{"formula": "In₄Co", "sg": "Ibam, no. 72", "xc": "PET-OMat-S (machine-learned potential)", "formation energy per atom [eV atom⁻¹]": 0.01}
{"formula": "Hf₂WRu₃Si₃", "sg": "Amm2, no. 38", "xc": "DFT-PBEsol", "formation energy per atom [eV atom⁻¹]": -0.75}